Calculations on the (0 1 0) facet of MgAl2SnN4 (Pc) with r2SCAN yield an ionization potential of 5.15 eV.
Calculations on the (1 1 0) facet of silicon diselenide (I-42d) with r²SCAN+rVV10 yield an ionization potential of 6.44 eV.
With r2SCAN, we obtain for the (0 0 1) facet of Ca4SnSe2S3 (P4/nmm) an ionization potential of 3.95 eV.
With r²SCAN+rVV10, we obtain for the (001) surface of Bi2MgTe4 (C2/m) an ionization potential of 5.12 eV.
Calculations on the (0 1 1) facet of λ-lanthanum borate with r2SCAN yield an ionization potential of 5.70 eV.
With r2SCAN, we obtain for the (10-10) facet of Sr3Al3Ge2SbO14 (P321) an ionization potential of 6.24 eV.
Calculations on the (1 0 0) facet of In2Ti5O11 (P2_1/m) with r²SCAN+U+rVV10 yield an ionization potential of 5.56 eV.
Calculations on the (102) surface of MgBeTe2 (I-42d) with r²SCAN+rVV10 yield an ionization potential of 5.76 eV.
With r2SCAN, we obtain for the (1 1 0) facet of MgZnHfO4 (P4_122) an ionization potential of 5.94 eV.
Calculations on the (10-14) facet of Li2MoTe2 (R-3c) with r²SCAN+rVV10 yield an ionization potential of 4.13 eV.
Calculations on the (210) surface of RaTiO3 (P4mm) with r²SCAN+rVV10 yield an ionization potential of 5.13 eV.
With r²SCAN+rVV10, we obtain for the (1 0 -1) facet of ordered Mg0.8Zn0.2O (C2/m) an ionization potential of 5.12 eV.
Calculations on the (0001) surface of GaAlO3 (R-3) with r2SCAN yield an ionization potential of 6.77 eV.
With r2SCAN, we obtain for the (0001) facet of lutetium oxyfluoride (R-3m) an ionization potential of 7.00 eV.
With r2SCAN, we obtain for the (1 1 0) facet of ordered Sn0.1Si0.9 (I-4) an ionization potential of 4.90 eV.
Calculations on the (0 0 1) facet of AlAsSe3 (C2/m) with r²SCAN+D4 yield an ionization potential of 6.13 eV.